Task: estimate the vdW-DF-cx result for CdMg3S6Zn2 [Pm].
Answer: electron effective mass 0.20 m_e

Q: What does DFT-r2SCAN give for B2TaTi [R-3m]?
A: The density of states within about 0.2 eV of the Fermi level is 0.336 states/eV per atom and the mean Fermi velocity is 7.273 10⁵ m/s.

Q: What does DFT-r2SCAN give for Hf2Zr2NbC3N2 [Imm2]?
A: The lattice constant a is 3.257 Å, the lattice constant b is 4.570 Å, the lattice constant c is 16.22 Å, the density is 9.577 g/cm³, the mean distance to the nearest neighbour is 2.276 Å and the shortest distance from N to its first shell of neighbours is 2.283 Å.

Task: estimate the GFN1-xTB (tight binding) result for C3GeSi6 [Cm] (biaxially strained by -1% in the (001) plane).
Answer: volume 15.2 Å³/atom

Q: What does MACE-MPA-0 (machine-learned potential) give for AlGaTi2 [P4/mmm] (biaxially strained by +0.75% in the (001) plane)?
A: The energy relative to the unstrained cell is 0.857 meV/atom and the mean in-plane stress, positive in tension is 1.148 GPa.

Task: estimate the DFT (LDA) result for Nb2W [P-3m1].
Answer: volume 16.4 Å³/atom

Task: estimate the CHGNet 0.3.0 (machine-learned potential) result for CuH [P63mc] (remark: without LO-TO splitting).
Answer: highest zone-center phonon 1147 cm-1

Q: What does PBEsol+U give for rhombohedral F3Fe [R-3c] (+2.25% [11-20]/[1-100] shear strain)?
A: The magnetic moment is 0.00 μB/atom.